First-principles data

When hafnium-site silicon complexed with oxygen-site fluorine in HfZrO4 (Pc) (polar orthorhombic phase, Hf and Zr in alternate (001) planes, charge +1, at a 3-fold site of O, C1 symmetry, atom: the defect's F, with 1 Hf and 1 Zr as neighbours) is calculated with r2SCAN, the Hf–F–Zr bond angle is 133 deg.